DFT results

According to SevenNet-l3i5 (machine-learned potential), FeCoPd3 (R3m) has a formation energy from the elements of 0.05 eV per atom. According to PET-OMat-S (machine-learned potential), TaFeNi2 (P4/mmm) has a formation energy from the elements of -0.25 eV per atom.